hybrid DFT (HSE06) run on CoGeNi₃Si₃ (space group R3, No. 146), aluminum-on-germanium substitution (Al_{Ge}), 1 out of 4 finished: density of states within about 0.4 eV of the Fermi level = 0.201 states/eV per atom
DFT (PBEsol) run on AlBa₃InO₆ (space group Cmcm, No. 63) finished: energy of mixing from Ba3In2O6 and Ba3Al2O6 in the I4/mmm structure = -13.57 meV/atom
DFT (r2SCAN) run on ordered Sc₀.₇₅Ga₀.₂₅N (space group P4̄3m, No. 215) finished: volume = 13.8 Å³ per atom
DFT-LDA run on silver zinc phosphate (AgZnPO₄) (space group I4̄, No. 82) (remark: doubtful: it includes the strain energy of another functional's geometry) finished: energy of formation = -1.80 eV per atom
hybrid DFT (HSE06) run on MgHgSn2P4 (space group I-4), Pb substituting for Sn (site 2 of 2), 1 in 8 finished: computed widest gap near the Fermi level = 1.129 eV, computed gap between filled and empty levels = 1.129 eV
PET-OMAD-S (machine-learned potential) run on Al₄Nb₂Y (space group I4/mmm, No. 139), tantalum-on-niobium substitution (Ta_{Nb}), 1 out of 8 finished: substitution energy = 0.20 eV
DFT (PBEsol) run on LaScZn₂ (space group P4/mmm, No. 123), calcium-on-lanthanum substitution (Ca_{La}), 1 out of 8 finished: density of states within about 0.4 eV of the Fermi level = 0.894 states/eV per atom
DFT-LDA run on vanadium(IV) oxide (VO₂) (space group I4/m, No. 87), (100) face, 15.0 Å slab (remark: doubtful: it includes the strain energy of another functional's geometry) finished: surface energy = 0.74 J/m²
HISS run on AlNaP₂Se₆, arsenic-on-phosphorus substitution (As_{P}) in a sheet, x_As = 7.14% (remark: doubtful: the step to a band edge, which was taken from another method's bands, may not hold here) finished: computed widest gap near the Fermi level = 3.487 eV, computed gap between filled and empty levels = 3.487 eV
hybrid DFT (HSE06) run on ScPSe (space group P4/nmm), As substituting for P, 25% As finished: computed gap between filled and empty levels = 0.074 eV
DFT (r2SCAN) run on CaRh4P3 (space group P4/mmm) finished: lattice constant a = 3.961 Å, lattice constant c = 7.630 Å
DFT (PBEsol) run on Ge₅Si₄Sn₃ (space group Pm, No. 6) finished: bulk modulus = 65 GPa
r2SCAN+rVV10 run on ordered Ta₀.₅Nb₀.₅Ru₂Co (space group Pmm2, No. 25), neutral cobalt-on-tantalum antisite (Co_{Ta}), cell size N_atoms = 32 finished: density of states within about 0.4 eV of the Fermi level = 0.947 states/eV per atom, spin polarisation near the Fermi level = -18.53 %, net spin moment of the cell = 15.41 μB, largest spin moment on one atom = 1.986 μB
hybrid DFT (HSE06) run on Ir₅Ru₉ (space group P3m1, No. 156), copper-on-iridium substitution (Cu_{Ir}) (site 2 of 5), x_Cu = 20% finished: density of states within about 0.4 eV of the Fermi level = 0.658 states/eV per atom
HISS run on Ag2GeSbS4 (space group Pmn21), (010) surface, 12.0 Å film (remark: doubtful: it includes the strain energy of another functional's geometry) finished: surface energy = 0.13 J/m²
HISS run on Al₃Co₂Pt (space group P4/mmm, No. 123) finished: density of states within about 0.2 eV of the Fermi level = 0.168 states/eV per atom
DFT-LDA run on Pb2SnSTe2 (space group P-3m1), N substituting for S, 1 in 4 finished: substitution energy = 2.83 eV
hybrid DFT (HSE06) run on Cs₂Se₃Zr (space group Cmcm, No. 63), neutral vacancy on the zirconium sublattice (V_{Zr}), cell size N_atoms = 24 finished: mean outward shift of the defect site's first shell of neighbours = -0.262 Å, largest shift of a host atom = 1.466 Å
hybrid DFT (HSE06) run on AuTa₃V₈ (space group P3m1, No. 156) finished: density of states within about 0.4 eV of the Fermi level = 0.669 states/eV per atom, shear modulus (Hill average) = 69.14 GPa, Young's modulus (Hill average) = 186.8 GPa, elastic constant C11 = 306.5 GPa, elastic constant C12 = 169.8 GPa, elastic constant C13 = 151.9 GPa
r2SCAN+rVV10 run on ilmenite-type zinc metagermanate (space group R3̄, No. 148), selenium-on-zinc substitution (Se_{Zn}), 1 out of 8 finished: substitution energy = 5.71 eV
DFT (r2SCAN) run on Ti4Mo4C3N5 (space group P3m1), B substituting for N (site 3 of 5), 6.67% B finished: lattice constant a = 2.937 Å, lattice constant c = 21.82 Å, mean distance from the doped site to its 6 nearest neighbours = 2.181 Å, change in volume per atom = 0.823 %
DFT (r2SCAN) run on OsSi₃Th(100) surface (space group I4mm, No. 107), 8.4 Å slab finished: surface energy = 1.60 J/m²
DFT (r2SCAN) run on Ga₃Rh₄Sc (space group R3̄m, No. 166), neutral vacancy on the gallium sublattice (V_{Ga}) (14-fold site), cell size N_atoms = 32 finished: mean outward shift of the defect site's first shell of neighbours = -0.011 Å, largest shift of a host atom = 0.086 Å
DFT (r2SCAN) run on Ca2BiSb (space group R3m), neutral Bi interstitial, 32-atom cell finished: largest shift of a host atom = 0.316 Å